First-principles data

According to CCSD(T)//ωB97X-D3(BJ), the electron-induced dipolar dissociation of gaseous MoCl<sub>3</sub>(NH<sub>2</sub>) into MoCl<sub>3</sub>⁺ and NH<sub>2</sub>⁻ (remark: not checked against measurements) has a thermochemical threshold energy at 0 K of 11.33 eV.